Calculations on Mg₆RuS₆O₂ (space group I4/mmm, No. 139) with HSE06 (remark: doubtful: differences from other cells or methods may come from unequal k-meshes, smearings or other settings) yield a largest spin moment on one atom of 1.335 μB. With SCAN, we obtain for YSc₂AlN₄ (space group C2/m, No. 12) (+1% biaxial strain in the (010) plane) an electron effective mass of 0.33 electron masses.